According to DFT (LDA), AlVNb2O8 in Cm (remark: doubtful: it includes the strain energy of another functional's geometry) has an energy of mixing from AlNbO4 and VNbO4 in the C2/m structure of 7.754 meV/atom.